Computed values

compound & space group & system & functional & density of electronic states g(E) within roughly 0.4 eV on either side of the Fermi level [states/eV per atom] & electron spin polarization in an energy window around E$_{F}$ [%] & net spin magnetization integrated over the cell [μB] & maximum spin magnetic moment on a single atom [μB] \\
\hline
ZrTaCoSi$_{2}$ & I$\bar{4}$m2, #119 & substitutional zinc impurity at the cobalt site, on 1 of 5 sublattice sites & hybrid DFT (HSE06) & 0.386 & 11.27 & 9.085 & 1.908 \\